W Σ7 (321)[-111] symmetric tilt GB (bcc) containing C, one solute atom per 0.94 nm² by PBEsol (remark: the same calculation in r2SCAN missed its lab check) => solute trapping energy at the most stable trap site relative to an interstitial site in bulk W, negative if trapped -2.25 eV